PBE predicts that In5AlPSb5 (Cm) has a volume of 33.8 Å³ per atom.
WC predicts that MoWO6 (P4mm) (+2.4% biaxial strain in the (110) plane) has a volume of 14.6 Å³ per atom.
PBE+U predicts that Sr2NdNi3O8 (#123) has a lattice constant a of 3.908 Å and a lattice constant c of 11.47 Å.
PBE gives Cs$_2$MnS$_2$ (Ibam, #72) an energy of formation of -1.03 eV per atom.